First-principles data

Crystal & System & Theory & Remark & Total electron-impact ionization cross section at 20 eV [Å²] & Total electron-impact ionization cross section at 30 eV [Å²] & Total electron-impact ionization cross section at 50 eV [Å²] & Total electron-impact ionization cross section at 70 eV [Å²] & Total electron-impact ionization cross section at 100 eV [Å²] & Total electron-impact ionization cross section at 200 eV [Å²] \\
\hline
gaseous [TaF5]2 & name: tantalum pentafluoride dimer & binary-encounter-Bethe (BEB) theory on G0W0 levels//ωB97X-D3(BJ) & not checked against measurements & 1.97 & 7.54 & 13.7 & 16.6 & 18.1 & 17.0 \\